## a shorted capacitor of polar (Pca21) HfO2 (001) between Pt(111) electrodes, 8 cation planes thick, fcc Pt strained to fit the film, abrupt single-domain model, polarization counted from cubic fluorite
LDA on r2SCAN+rVV10 geometries results
remark: not checked against measurements; the electrode is strained by up to 6.2%; an electrode reconstructed
through-thickness electric field in the film (positive along P, negative against it): 3.0 MV/cm

## a shorted capacitor of polar (Pca21) Hf0.5Zr0.5O2 (001) between W(110) electrodes, 8 cation planes thick, ordered alloy, bcc W strained to fit the film, abrupt single-domain model, polarization counted from cubic fluorite, with Sc in place of all the outermost cations and 1/2 O removed for each outermost cation at its top interface, polarized away from the top interface
RPBE on r2SCAN+rVV10 geometries results
remark: not checked against measurements
through-thickness electric field in the film (positive along P, negative against it): -2.0 MV/cm

## a shorted capacitor of polar (Pca21) Hf0.5Zr0.5O2 (111) between Ru(0001) electrodes, 6 cation planes thick, ordered alloy, hcp Ru strained to fit the film, abrupt single-domain model, polarization counted from cubic fluorite, with Sn in place of all the outermost cations at its top interface, polarized toward the top interface
LDA on r2SCAN+rVV10 geometries results
remark: not checked against measurements
through-thickness electric field in the film (positive along P, negative against it): 2.3 MV/cm

## ferroelectric Pca2_1 Hf0.5Zr0.5O2(001) film sandwiched between Ta-terminated TaN(111) electrodes under short-circuit conditions, t = 8 cation layers, ordered alloy, B1 TaN strain-matched to the film, abrupt monodomain model, P = 0 for cubic fluorite, 1/2 excess H per outermost cation at the top interface, P pointing from bottom to top
r2SCAN+rVV10 results
remark: not checked against measurements; an electrode reconstructed
through-thickness electric field in the film (positive along P, negative against it): -0.5 MV/cm

## polar Pca2_1 ZrO2(001) slab between the (0001) faces of two ruthenium electrodes shorted together, monodomain layer 8 cation planes thick, abrupt junctions, hcp Ru strained to be commensurate with it, P taken as the difference from cubic fluorite
RPBE on r2SCAN+rVV10 geometries results
remark: not checked against measurements; the electrode is strained by up to 5.5%
through-thickness electric field in the film (positive along P, negative against it): 2.6 MV/cm

## WZ Al0.75Y0.25N(0001) between Zr-terminated ZrB2(0001) plates with no voltage across them, 8 cation monolayers, alloy ordered with zigzag chains of the minor cation, misfit taken up by straining the AlB2-type ZrB2, atomically abrupt interfaces, no domain walls
LDA on r2SCAN+rVV10 geometries results
remark: not checked against measurements; the electrode is strained by up to 5.6%; carriers spilled into the film in r2SCAN+rVV10, so barriers and fields reflect a pinned band edge, not the interface
through-thickness electric field in the film (positive along P, negative against it): 10.7 MV/cm

## SrO-terminated SrMoO3(001) top electrode / P4mm PbTiO3(001) / SrO-terminated SrRuO3(001) bottom electrode stack in short circuit, 17 cation planes thick, ending in TiO2, cubic perovskite SrRuO3 and cubic perovskite SrMoO3 strained to fit the film, abrupt single-domain model, polarized away from the top interface
PBEsol on r2SCAN+rVV10 geometries results
remark: not checked against measurements; carriers spilled into the film in r2SCAN+rVV10, so barriers and fields reflect a pinned band edge, not the interface
through-thickness electric field in the film (positive along P, negative against it): -3.1 MV/cm

## polar Pca2_1 ZrO2(001) slab between the (110) faces of two niobium electrodes shorted together, t = 8 cation planes, Nb (bcc) strained to film, abrupt, single-domain, P relative to Fm-3m fluorite
RPBE on r2SCAN+rVV10 geometries results
remark: not checked against measurements
through-thickness electric field in the film (positive along P, negative against it): -1.0 MV/cm

## wurtzite AlN(0001) film sandwiched between two Ag(001) electrodes under short-circuit boundary conditions, 8-cation-layer film, fcc Ag electrodes strained to the film's lattice, monodomain, sharp interfaces
TASK on r2SCAN+rVV10 geometries results
remark: not checked against measurements; the electrode is strained by up to 7.0%; an electrode reconstructed
through-thickness electric field in the film (positive along P, negative against it): -9.8 MV/cm

## polar Pca2_1 HfO2(001) slab between the (110) faces of two molybdenum electrodes shorted together, 8 cation planes thick, bcc Mo strained to fit the film, abrupt single-domain model, polarization counted from cubic fluorite, with 1/2 N added for each outermost cation at its top interface, polarized toward the top interface
PBEsol on r2SCAN+rVV10 geometries results
remark: not checked against measurements
through-thickness electric field in the film (positive along P, negative against it): -0.1 MV/cm

## short-circuited TaN(111)/Al0.86Sc0.14N(0001)/TaN(111) capacitor with a wurtzite film and N-terminated electrodes, film thickness 8 cation planes, less abundant cation ordered in zigzag chains, rock-salt-structured TaN strained in-plane to match the film, atomically sharp interfaces, single-domain state
LDA on r2SCAN+rVV10 geometries results
remark: not checked against measurements; an electrode reconstructed
through-thickness electric field in the film (positive along P, negative against it): -0.4 MV/cm

## a shorted capacitor of polar (Pca21) Hf0.5Zr0.5O2 (001) between Ti-ended TiN(111) electrodes, 8 cation planes thick, ordered alloy, rock-salt TiN strained to fit the film, abrupt single-domain model, polarization counted from cubic fluorite, with 1/6 O added for each outermost cation at its top interface, polarized toward the top interface
RPBE on r2SCAN+rVV10 geometries results
remark: not checked against measurements; sensitive to spin
through-thickness electric field in the film (positive along P, negative against it): -1.1 MV/cm